cubic AlSb, cobalt substituting for aluminum (CoAl), defect charge -1, spin magnetic moment 3 μ_B by DFT-PBEsol (remark: its small supercell probably lowers the symmetry) => on-site force constant of Co (softest direction) 8.8 eV/Å², on-site force constant of Co (intermediate direction) 8.8 eV/Å², on-site force constant of Co (stiffest direction) 8.9 eV/Å²